Simulation summary

Within PET-OMat-S (machine-learned potential), open-framework Si (Si24) ((001)-plane biaxial strain: -1.5%) is found to have an energy relative to the unstrained cell of 5.735 meV/atom and a mean in-plane stress, positive in tension of -2.814 GPa.

InGa$_{3}$Se$_{2}$S$_{2}$ [P3m1] (ε$_{biax}$ = -2.25% in the (0001) plane, all other strains zero) was studied in MACE-MPA-0+D3(BJ) (machine-learned potential), where its energy relative to the unstrained cell equals 9.611 meV/atom and its mean in-plane stress, positive in tension equals -2.983 GPa.

A 2D sheet of SnS$_{2}$ (uniaxial ε = +4% along the shortest lattice translation) was studied in r2SCAN+D3(BJ), where its energy relative to the unstrained cell equals 13.03 meV/atom and its uniaxial stress, positive in tension equals 2.569 N/m.

Within rev-vdW-DF2, CdPSe$_{3}$ [R$\bar{3}$] ((0001)-plane biaxial strain: -2%) is found to have an energy relative to the unstrained cell of 6.546 meV/atom and a mean in-plane stress, positive in tension of -2.140 GPa.

Within PET-OMat-S (machine-learned potential), V$_{3}$W$_{4}$N$_{7}$ [P3m1] (uniaxially strained by +1.6% along [0001]) is found to have an energy relative to the unstrained cell of 4.899 meV/atom and a uniaxial stress, positive in tension of 9.934 GPa.

Within PET-MAD-S 1.6 (machine-learned potential), CdZn$_{4}$Se$_{5}$ [I$\bar{4}$m2] (ε$_{biax}$ = +2.4% in the (001) plane, all other strains zero) is found to have an energy relative to the unstrained cell of 10.14 meV/atom and a mean in-plane stress, positive in tension of 2.698 GPa.

YSc$_{4}$N$_{5}$ [I4/m] ((110)-plane biaxial strain: -2%) was studied in PET-MAD-S 1.6 (machine-learned potential), where its energy relative to the unstrained cell equals 13.76 meV/atom and its mean in-plane stress, positive in tension equals -9.485 GPa.

BaSrTi$_{2}$O$_{6}$ [I4mm] ((100)-plane biaxial strain: -1%) was studied in PBEsol, where its energy relative to the unstrained cell equals 2.491 meV/atom and its mean in-plane stress, positive in tension equals -3.072 GPa.

alpha-Si3N4 [P31c] (+2.4% biaxial strain in the (10-10) plane) was studied in PET-OMat-S (machine-learned potential), where its energy relative to the unstrained cell equals 16.95 meV/atom and its mean in-plane stress, positive in tension equals 10.36 GPa.

Within PBE, KH$_{3}$F$_{4}$ [R$\bar{3}$c] (uniaxially strained by +4.5% along [1$\bar{1}$00]) is found to have an energy relative to the unstrained cell of 2.059 meV/atom and a uniaxial stress, positive in tension of 1.126 GPa.

TaNbC$_{2}$ [R$\bar{3}$m] ((0001)-plane biaxial strain: +1.2%) was studied in PET-OMAD-S (machine-learned potential), where its energy relative to the unstrained cell equals 3.970 meV/atom and its mean in-plane stress, positive in tension equals 4.809 GPa.

Within PBEsol, perovskite BaZrS3 [Pnma] (+3% biaxial strain in the (100) plane) is found to have an energy relative to the unstrained cell of 11.21 meV/atom and a mean in-plane stress, positive in tension of 2.503 GPa.

Within PET-MAD-S 1.6 (machine-learned potential), YSc$_{2}$In$_{2}$N$_{5}$ [R3m] ((0001)-plane biaxial strain: +1%) is found to have an energy relative to the unstrained cell of 3.146 meV/atom and a mean in-plane stress, positive in tension of 3.992 GPa.

Within SevenNet-l3i5 (machine-learned potential), In$_{3}$Ga$_{2}$P$_{3}$As$_{2}$ [Imm2] ((001)-plane biaxial strain: +0.5%) is found to have an energy relative to the unstrained cell of 0.401 meV/atom and a mean in-plane stress, positive in tension of 0.505 GPa.

zinc blende AlSb (uniaxially strained by +1.6% along [110]) was studied in r2SCAN+rVV10, where its energy relative to the unstrained cell equals 1.919 meV/atom and its uniaxial stress, positive in tension equals 1.310 GPa.

Within r2SCAN+rVV10, CdHgSTe [P3m1] (ε$_{biax}$ = +2% in the (0001) plane, all other strains zero) is found to have an energy relative to the unstrained cell of 7.103 meV/atom and a mean in-plane stress, positive in tension of 1.937 GPa.

Within r2SCAN, Si2GeO6 [C222] (-2% biaxial strain in the (001) plane) is found to have an energy relative to the unstrained cell of 4.873 meV/atom and a mean in-plane stress, positive in tension of -2.525 GPa.

In$_{2}$PAs [P$\bar{4}$m2] (uniaxially strained by +3% along [100]) was studied in PBE+D3(BJ), where its energy relative to the unstrained cell equals 5.443 meV/atom and its uniaxial stress, positive in tension equals 2.130 GPa.

Within MACE-MPA-0 (machine-learned potential), double perovskite La$_{2}$CrFeO$_{6}$ [R$\bar{3}$] (-3% uniaxial deformation along [0001], cell otherwise fixed) (remark: not the ground state) is found to have an energy relative to the unstrained cell of 8.705 meV/atom and a uniaxial stress, positive in tension of -7.541 GPa.

Within PBEsol, 18H-SiC ((11$\bar{2}$0)-plane biaxial strain: -2%) is found to have an energy relative to the unstrained cell of 14.55 meV/atom and a mean in-plane stress, positive in tension of -11.43 GPa.

Na2MoO4 [Fd-3m] (+1.5% biaxial strain in the (111) plane, other dimensions held) was studied in PET-MAD-S 1.6 (machine-learned potential), where its energy relative to the unstrained cell equals 2.286 meV/atom and its mean in-plane stress, positive in tension equals 1.791 GPa.

Within PBE, Pb$_{2}$TiSnO$_{6}$ [Pmm2] ((001)-plane biaxial strain: -1%) is found to have an energy relative to the unstrained cell of 0.497 meV/atom and a mean in-plane stress, positive in tension of -0.336 GPa.

Pb$_{3}$S$_{2}$Se [I4/mmm] ((001)-plane biaxial strain: -1%) was studied in PBEsol, where its energy relative to the unstrained cell equals 2.794 meV/atom and its mean in-plane stress, positive in tension equals -1.665 GPa.

Mo$_{4}$S$_{7}$Se [P3m1] ((0001)-plane biaxial strain: -4.5%) was studied in SevenNet-l3i5+D3(BJ) (machine-learned potential), where its energy relative to the unstrained cell equals 67.54 meV/atom and its mean in-plane stress, positive in tension equals -14.64 GPa.